First-principles data

We ran r²SCAN+rVV10 on Na3LaU2Se6 (No. 12) and found that its distance to the convex hull is 1 meV per atom, its E_coh is 4.70 eV atom⁻¹, its density ρ is 5.91 g/cc and its formation enthalpy with spin-orbit coupling is -1.692 eV atom⁻¹.